Computed values

ordered Cd0.5Zn0.5S (P3m1), +2.4% isotropic strain within the (0001) plane / HSE / calculated electronic band gap: 2.4 eV
ordered CuIn0.5Ga0.5Se2 (I-4), +3% isotropic strain within the (100) plane / GGA-PBEsol / calculated electronic band gap: 0.0 eV